Calculated properties

Q: What does HSE06+D3 give for orthorhombic (pentafluorophenyl)silver(I) (Cmcm, no. 63)?
A: The d_max from F to its first coordination shell is 1.345 angstrom.

Q: What does r2SCAN+D3(BJ) give for PtNO2F6 (Cmmm) (+1.6% uniaxial strain along [010])?
A: The d_max from F to its first coordination shell is 1.911 angstrom and the mean strain normal to the load axis is -0.530 %.

Q: What does r2SCAN+rVV10 give for Sn4Se3SC4N4F4 (Pm) (-1.5% biaxial strain in the (001) plane)?
A: The d_max from F to its first coordination shell is 2.533 angstrom and the (001) out-of-plane strain is 2.491 %.

Q: What does r2SCAN+D3(BJ) give for orthorhombic CuO2F (C2221, no. 20) (-2% biaxial strain in the (001) plane)?
A: The d_max from F to its first coordination shell is 1.895 angstrom and the (001) out-of-plane strain is 1.899 %.

Task: estimate the r2SCAN+D3(BJ) result for triclinic ZnAs2F12 (P-1, no. 2) (at 1.5 GPa).
Answer: d_max from F to its first coordination shell 2.025 angstrom and volume strain εV -4.329 %

Q: What does HSE06 give for orthorhombic Nb2SbO7F (Cmmm, no. 65) (-3% biaxial strain in the (001) plane)?
A: The d_max from F to its first coordination shell is 2.027 angstrom and the (001) out-of-plane strain is 0.454 %.